ZrCo₂SiGe (space group I4mm, #107) by PET-OMat-S (machine-learned potential) -> lowest zone-center optical phonon frequency (negative if imaginary) 68.18 cm^-1
HfSi₅N₈ (space group I-4, #82) by PET-OMAD-S (machine-learned potential) -> lowest zone-center optical phonon frequency (negative if imaginary) 80.32 cm^-1
Co2Pd3Fe4 (space group C2/m) by PET-OMat-S (machine-learned potential) -> lowest zone-center optical phonon frequency (negative if imaginary) 87.74 cm^-1
lithium cobalt carbide (LiCo₃C) (space group Pm-3m, #221) by GGA-PBEsol -> lowest zone-center optical phonon frequency (negative if imaginary) 128.3 cm^-1
B₆NP₄As (space group P3m1, #156) by GFN1-xTB (tight binding) -> lowest zone-center optical phonon frequency (negative if imaginary) 98.04 cm^-1
tetragonal CHN (space group I4mm), at 0.5 GPa by rVV10 -> lowest zone-center optical phonon frequency (negative if imaginary) 234.2 cm^-1
thallium erbium sulfide (TlErS₂) (space group P6₃/mmc, #194) by PET-OMat-S (machine-learned potential) -> lowest zone-center optical phonon frequency (negative if imaginary) 31.27 cm^-1
Mg2Zn2SSe2Te (space group Amm2) by MACE-MPA-0 (machine-learned potential) -> lowest zone-center optical phonon frequency (negative if imaginary) 43.47 cm^-1
indium scandium phosphide (In₃Sc₂P₅) (space group R-3m, #166) by MACE-MPA-0 (machine-learned potential) -> lowest zone-center optical phonon frequency (negative if imaginary) 45.55 cm^-1
intermetallic Ba₃Mg₂Cu₂Bi₄ (space group P-3m1, #164) by GGA-PBEsol -> lowest zone-center optical phonon frequency (negative if imaginary) 33.96 cm^-1
FeSn₂C₆P₆ (space group P-31m, #162) by rVV10 -> lowest zone-center optical phonon frequency (negative if imaginary) 19.20 cm^-1
barium palladium sulfide (Ba₂PdS) (space group R-3m, #166) by MACE-MPA-0 (machine-learned potential) -> lowest zone-center optical phonon frequency (negative if imaginary) 55.67 cm^-1
SnSi₅C₆ (space group P-4m2, #115) by GGA-PBEsol -> lowest zone-center optical phonon frequency (negative if imaginary) 127.0 cm^-1
Mo6C5 (space group C2/m) by r²SCAN -> lowest zone-center optical phonon frequency (negative if imaginary) 73.59 cm^-1
C₄₈H₂₀Cl₄ (space group P-1, #2) by r²SCAN+D3(BJ) -> lowest zone-center optical phonon frequency (negative if imaginary) 25.20 cm^-1
IrNTe (space group P2₁/c, #14) by GGA-PBEsol -> lowest zone-center optical phonon frequency (negative if imaginary) 110.6 cm^-1
intermetallic TiVCu (space group Cmmm, #65) by PET-OMat-S (machine-learned potential) -> lowest zone-center optical phonon frequency (negative if imaginary) 120.2 cm^-1
platinum gold telluride (Pt₂AuTe₆) (space group P-31m, #162) by PET-OMat-S (machine-learned potential) -> lowest zone-center optical phonon frequency (negative if imaginary) 53.07 cm^-1
BaCa₂CdSi₂O₈ (space group P-3m1, #164) by SevenNet-0 (machine-learned potential) -> lowest zone-center optical phonon frequency (negative if imaginary) -190.3 cm^-1
intermetallic Fe₂Ni₉Pb (space group P4/mmm, #123) by MACE-MPA-0 (machine-learned potential) -> lowest zone-center optical phonon frequency (negative if imaginary) 76.46 cm^-1
intermetallic Cr₃Fe (space group Pm-3n, #223) by PET-OMat-S (machine-learned potential) -> lowest zone-center optical phonon frequency (negative if imaginary) 163.3 cm^-1
C₁₅H₁₀O₂ (space group P-1, #2) by PET-OMat-S+D3(BJ) (machine-learned potential) -> lowest zone-center optical phonon frequency (negative if imaginary) 41.65 cm^-1
yttrium cobalt manganese oxide (Y₂CoMnO₆) (space group R-3, #148) by GGA-PBEsol -> lowest zone-center optical phonon frequency (negative if imaginary) 42.83 cm^-1
LiGaS2 (space group I-42d) by LDA -> lowest zone-center optical phonon frequency (negative if imaginary) 108.7 cm^-1
intermetallic Co₂Pt₂Ni₃ (space group R-3m, #166) by GGA-PBEsol -> lowest zone-center optical phonon frequency (negative if imaginary) 46.66 cm^-1
AsCl₃ (space group R-3, #148), at 1.5 GPa by HSE06+D3 -> lowest zone-center optical phonon frequency (negative if imaginary) 53.72 cm^-1
Y5Sc3Sb6As2 (space group R-3m) by PET-OMAD-S+D3(BJ) (machine-learned potential) -> lowest zone-center optical phonon frequency (negative if imaginary) 62.87 cm^-1
L12 YPt3 (space group Pm-3m) by PET-OMAD-S (machine-learned potential) -> lowest zone-center optical phonon frequency (negative if imaginary) 121.9 cm^-1
chromium arsenide (Cr₃As) (space group Pm-3n, #223) by SOGGA -> lowest zone-center optical phonon frequency (negative if imaginary) 168.0 cm^-1
thallium copper tin selenide (Tl₂Cu₂SnSe₄) (space group C2/m, #12) by SevenNet-0 (machine-learned potential) -> lowest zone-center optical phonon frequency (negative if imaginary) 19.73 cm^-1
lead mercury selenide (PbHgSe₂) (space group I-42d, #122) by PET-MAD-S 1.6 (machine-learned potential) -> lowest zone-center optical phonon frequency (negative if imaginary) 17.15 cm^-1
potassium aluminum hafnium oxide (KAlHf₂O₆) (space group Amm2, #38) by PET-OMat-S (machine-learned potential) -> lowest zone-center optical phonon frequency (negative if imaginary) 33.40 cm^-1